Compound; Symmetry; System; Method; Remark; Result
Cs2ZnSnTe4; I-42m, tetragonal; -; PET-MAD-S 1.6 (machine-learned potential); -; formation enthalpy -0.82 eV per atom
TiTa2Fe3; P4/mmm, tetragonal; neutral iron vacancy defect (VFe) (14-fold site), 24-atom cell, μi = μi(pure element); PET-OMat-S (machine-learned potential); -; defect formation enthalpy ΔHf 1.78 eV
MgCd2Hg2Se5; I-4m2, tetragonal; -; WC; doubtful: the gap is so narrow that the bands may be inverted; direction-averaged hole mass mh (harmonic mean) 0.084 mₑ
HfCoSi; Pnma, orthorhombic; silver replacing hafnium (AgHf), substituted fraction x = 1/8; DFT (r2SCAN); -; "unit-cell edge length a 6.337 Å; unit-cell parameter b 3.834 Å; unit cell dimension c 6.979 Å; doped-site bond distance d_avg, averaged over the 16 nearest neighbours 2.958 Å; relative change in volume per atom -0.606 %"
Mg2Zn3S5(100) surface; Imm2, orthorhombic; 3.9-Å-thick slab; DFT (LDA); doubtful: it includes the strain energy of another functional's geometry; surface energy σ 0.56 J/m²
Mg14AlSn; P312, trigonal; neutral magnesium vacancy defect (VMg) (next to 2 Al and 10 Mg), 48-atom supercell; DFT-PBEsol; -; DOS near EF (about ±0.4 eV) 0.449 states/eV per atom
Y2Ta2C3(001) surface; C2/m, monoclinic; 16.3-Å-thick slab; r2SCAN+D3(BJ); -; DOS near EF (about ±0.2 eV) 0.433 states/eV per atom
Ti2V3Si4; P21/c; (010) surface, 9.6 Å film; SevenNet-0 (machine-learned potential); -; surface energy σ 2.26 J/m²
Ti12Al6C5N; P-31m, trigonal; -; DFT (LDA); -; DOS near EF (about ±0.4 eV) 0.409 states/eV per atom
Rb3CoH6; Fm-3m, cubic; -; MACE-MPA-0 (machine-learned potential); -; "polycrystalline shear modulus in the Voigt-Reuss-Hill approximation 12.64 GPa; Hill-averaged Young's modulus 32.51 GPa; C11 43.39 GPa; C12 16.26 GPa; C44 12.06 GPa; Poisson's ratio (Hill) 0.286"
BaSO4 (barium sulphate); Pnma, orthorhombic; (100) facet, 8.8-Å-thick slab; vdW-DF3-opt1; doubtful: it includes the strain energy of another functional's geometry; surface energy σ 0.75 J/m²
Zn4STe3; R3m, rhombohedral; neutral zinc-on-tellurium antisite (ZnTe) (site 3 of 3), 32-atom cell, μi = μi(pure element); DFT (r2SCAN); -; defect formation enthalpy ΔHf 3.74 eV
RuNi3Cu2(11-20) surface; P3m1, trigonal; 7.6-Å-thick slab; HISS; doubtful: it includes the strain energy of another functional's geometry; surface energy σ 1.53 J/m²
KZnP; P-6m2, hexagonal; -; hybrid DFT (HSE06); -; theoretical smallest valence-to-conduction band gap at the same k-point 1.601 eV
Sb2S3 (diantimony trisulfide); P2_1/c, monoclinic; two-dimensional (2D) nanosheet, 1 ML; HISS; -; ionization energy 6.48 eV
TaCoSi; Pnma, orthorhombic; neutral cobalt-on-silicon antisite (CoSi), 24-atom cell, μi = μi(pure element); MS0; doubtful: it includes the strain energy of another functional's geometry; defect formation enthalpy ΔHf 1.98 eV
Ti2TaSb(110) surface; P4/mmm, tetragonal; 7.3-Å-thick slab; DFT-PBEsol; -; DOS near EF (about ±0.2 eV) 1.196 states/eV per atom
ScAu2Zn(110) surface; Fm-3m, cubic; 6.9-Å-thick slab; DFT (r2SCAN); -; DOS near EF (about ±0.2 eV) 0.449 states/eV per atom
In2CuAu3Sn3; P3m1; Zn substituting for In (4-fold site), 1 in 8; hybrid DFT (HSE06); doubtful; substitution energy 0.09 eV
GaAl3P4; Pmm2, orthorhombic; mercury replacing aluminum (HgAl) (site 1 of 2), substituted fraction x = 1/12; DFT-PBEsol; doubtful; substitution energy 2.26 eV
La3Rh2NiSn3(10-10) surface; P-62m, hexagonal; 12.9-Å-thick slab; hybrid DFT (HSE06); doubtful: it includes the strain energy of another functional's geometry; surface energy σ 1.10 J/m²
In3Ga2Sn2; C2/m, monoclinic; -; r2SCAN+SOC; doubtful; DOS near EF (about ±0.2 eV) 0.409 states/eV per atom
TiTaN; P4/nmm, tetragonal; -; DFT (r2SCAN); -; "unit-cell edge length a 2.956 Å; unit cell dimension c 8.727 Å; density 10.58 g/cm³; average nearest-neighbor distance 2.104 Å; average distance between each Ta atom and its closest neighbour 2.127 Å"
Ti3Sn; Cmcm, orthorhombic; -; SOGGA11; -; DOS near EF (about ±0.4 eV) 1.167 states/eV per atom